[r2SCAN meta-GGA] PdGaSb in F4̄3m: R(450 nm) = 65 %, R(550 nm) = 58 %, R(633 nm) = 53 %, R(650 nm) = 52 %
[r2SCAN meta-GGA] EuAgTiO₄ in Pbcm: R(450 nm) = 19 %, R(550 nm) = 17 %, R(633 nm) = 17 %, R(650 nm) = 17 %